Calculated properties

Formula; Symmetry; Case; Theory; Remark; net magnetization [μB per atom]
tetragonal Au4CoMg3; I4/mmm; -; PBEsol; -; 0.2
orthorhombic Ag3Au4Co2In; Amm2; -; mTASK; not the ground state; 0.4
Co2Cu2Ni; P-1; -; HSE06; -; 0.9
monoclinic CuGd2Zn2; C2/m; -; PBEsol; -; 2.9
hexagonal Mn3Ni2Y; P6/mmm; -; PBEsol+SOC; not the ground state; 0.6
FeCo10Ni; Pmm2; at 20 GPa; PBEsol; -; 1.5
orthorhombic Co3MnSe2Te2; Cmm2; -; r2SCAN; -; 1.3
orthorhombic GaMnNO; Pca21; -; vdW-DF-cx; not the ground state; 1.2
PbVF6; R-3; on the lattice of PbMoF6; PBEsol; -; 0.1
cubic CrRb3Te4; I-43m; -1.5% biaxial strain in the (001) plane; HSE12s; -; 0.1
tetragonal CaCoMoO6Sr; P42/m; -; r2SCAN; -; 0.3
tetragonal Li2MnSe4Sn; I-4; -1.5% biaxial strain in the (110) plane; PBEsol; -; 0.0